Simulation summary

Task: estimate the r2SCAN ΔSCF result for substitutional rhodium on the hafnium site (Rh<sub>Hf</sub>) in ordered Hf<sub>0.5</sub>Zr<sub>0.5</sub>O<sub>2</sub> in Pc, No. 7 (polar orthorhombic phase, Hf and Zr in alternate (001) planes, charge -3, atom: Rh with 4 O at 2.00 to 2.08 Å and 2 Zr at 2.74 to 2.85 Å, part of the defect) (remark: such values missed their lab check, which had only other elements).
Answer: ΔE<sub>B</sub>(Rh 3d) relative to Rh_Hf (q = -1) -2.46 eV, initial-state Rh 3d binding-energy shift with respect to the Rh_Hf defect with charge -1 -2.25 eV and core-hole screening contribution to the Rh 3d binding-energy shift with respect to substitutional Rh_Hf with charge -1 -0.21 eV

Q: What does r2SCAN ΔSCF give for rhodium in an interstitial position (Rh<sub>i</sub>) in monoclinic HfO<sub>2</sub> (charge -1, atom: Rh with 4 O at 2.02 to 2.50 Å and 5 Hf at 2.55 to 2.83 Å, part of the defect) (remark: such values missed their lab check, which had only other elements)?
A: The ΔE<sub>B</sub>(Rh 3d) relative to Rh_Hf (q = -1) is -3.70 eV, the initial-state Rh 3d binding-energy shift with respect to the Rh_Hf defect with charge -1 is -2.94 eV and the core-hole screening contribution to the Rh 3d binding-energy shift with respect to substitutional Rh_Hf with charge -1 is -0.76 eV.